DFT results

When Ti$_3$Si$_2$ (P4/mbm) is calculated with SOGGA, the density of electronic states g(E) within roughly 0.4 eV on either side of the Fermi level is 0.769 states/eV per atom. We ran HSE06 hybrid DFT on the (10-11) surface of Ta7Ni6 (R-3m) (8.3 Å film) and found that its density of electronic states g(E) within roughly 0.2 eV on either side of the Fermi level is 0.629 states/eV per atom. We ran PET-OMat-S (machine-learned potential) on Pd$_3$Pt$_4$Sb (I4/mmm) (remark: without LO-TO splitting) and found that its highest-frequency Γ mode without LO–TO splitting is 185 cm-1. We ran PBE0 on Bi5SbTe4S5 (Cm) and found that its theoretical VBM–CBM gap is 1.26 eV. When a (001) slab of Pb$_2$HgBr$_4$ (C2/m) (slab thickness = 14.4 Å) is calculated with r2SCAN meta-GGA, the surface energy per unit area is 0.13 J m⁻². We ran r²SCAN+rVV10 on Se$_{Te}$ (4-fold site) in Rh$_3$Te$_8$ (R-3) (1 out of 24) and found that its density of electronic states g(E) within roughly 0.4 eV on either side of the Fermi level is 0.323 states/eV per atom. When a two-dimensional (2D) nanosheet of BiTe$_2$ (C2/m) (2 layers thick) is calculated with HSE06+D3(BJ), the theoretical VBM–CBM gap is 1.09 eV. When Zn substituting for Co in Hf2Ir2Co2InAl (P-4m2) (1 in 8) is calculated with DFT (PBEsol) (remark: doubtful), the substitution energy E$_{sub}$ is 0.45 eV. When a (101) slab of TiHf$_2$Ge$_2$ (P4/mbm) (slab thickness = 9.8 Å) is calculated with SG4 (remark: doubtful: it includes the strain energy of another functional's geometry), the surface energy per unit area is 2.40 J m⁻². When V4O3F5 (Imm2) is calculated with HISS (remark: doubtful: the cells may be in different spin or electronic states, so their differences needn't come from the stated change), the theoretical width of the largest electronic gap close to E$_F$ is 1.763 eV, the theoretical HOMO-LUMO energy gap ΔE$_{HL}$ is 1.763 eV and the largest single-site spin moment (m$_{max}$) is 1.998 μB. We ran PBEsol+DMFT on a (001) slab of Rh$_4$Ir$_5$ (I4/mmm) (slab thickness = 3.8 Å) and found that its maximum dynamically screened moment of a d shell in the paramagnetic state is 0.201 μB, its instantaneous d-shell moment (maximum over sites) is 1.314 μB and its mass enhancement m*/m is 1.136. We ran HSEsol on a (100) slab of V$_2$O$_3$ (C2/m) (slab thickness = 14.9 Å) (remark: doubtful: it includes the strain energy of another functional's geometry) and found that its surface energy per unit area is 1.39 J m⁻². When Ta4Nb5 (P-3m1) is calculated with HSE06 hybrid DFT, the theoretical VBM–CBM gap is 0.00 eV. When HfSSe (P2$_1$/m) is calculated with HSEsol, the strong-absorption onset (α = 10 μm⁻¹) is 2.288 eV, the spectral reflectance at 589 nm is 33.39 %, the optical constant n at 589 nm is 3.732, the k (589 nm) is 0.138, the optical constant n at 193 nm is 2.508 and the k (193 nm) is 1.750. We ran r2SCAN meta-GGA on AlRhCa$_2$ (R3m) (remark: doubtful) and found that its average band velocity magnitude at E$_F$ is 4.604 10⁵ m/s. When a neutral Sn-on-Bi antisite in PbBi2SnO6 (R-3) (40-atom cell) is calculated with r2SCAN meta-GGA, the theoretical HOMO-LUMO energy gap ΔE$_{HL}$ is 0.000 eV. We ran optB88-vdW on ordered Ba$_{0.75}$Ca$_{0.25}$ZnSn (C2/m) (remark: doubtful: it includes the strain energy of another functional's geometry) and found that its alloy formation enthalpy from the P63/mmc parent compounds BaZnSn and CaZnSn is 15.78 meV atom⁻¹. We ran r²SCAN+D3(BJ) on the (110) surface of TiMoSn (I4/mmm) (4.4 Å film) and found that its density of electronic states g(E) within roughly 0.2 eV on either side of the Fermi level is 0.998 states/eV per atom. We ran MACE-MPA-0 (machine-learned potential) on ordered Sn$_{0.4}$Ge$_{0.6}$Se$_{0.2}$Te$_{0.8}$ (R3m) (remark: without LO-TO splitting) and found that its highest-frequency Γ mode without LO–TO splitting is 172 cm-1. When neutral Vac$_{Ga}$ in Ga$_2$ZrMg (P4/mmm) (simulation box of 32 atoms) is calculated with HSE06 hybrid DFT, the density of electronic states g(E) within roughly 0.4 eV on either side of the Fermi level is 0.269 states/eV per atom. When Pt substituting for Ir in YIrSn (Pnma) (1 in 8) is calculated with TM (remark: doubtful: it includes the strain energy of another functional's geometry), the substitution energy E$_{sub}$ is -0.71 eV. We ran r2SCAN meta-GGA on a (001) slab of Ni$_4$Rh$_5$ (I4/mmm) (slab thickness = 7.3 Å) (remark: doubtful) and found that its net spin moment is 0.98 μB per atom. When the (110) surface of Mg4TiPt5 (P4/mmm) (6.2 Å film) is calculated with r2SCAN meta-GGA, the surface energy per unit area is 1.54 J m⁻². We ran SevenNet-0 (machine-learned potential) on InAl5 (P4/mmm) and found that its stiffness matrix element C11 is 83.93 GPa, its stiffness matrix element C12 is 52.99 GPa, its stiffness matrix element C13 is 51.33 GPa, its stiffness matrix element C33 is 77.09 GPa and its stiffness matrix element C44 is -0.38 GPa.